DFT results

According to harmonic transition-state theory on optB88-vdW//rev-vdW-DF2, the reaction Ru(C2H5)(Cp)* → Ru(C2H5)* + (Cp)* on Ru(0001) (remark: the same calculation in rev-vdW-DF2 missed its lab check on barriers) has a log10 of the forward rate coefficient in s⁻¹ at 200 °C of 10.2, a log10 of the forward rate coefficient in s⁻¹ at 300 °C of 10.9, a log10 of the forward rate coefficient in s⁻¹ at 400 °C of 11.3 and a log10 k<sub>b</sub> (s⁻¹ per site, unit coverages) at 300 °C of 4.9.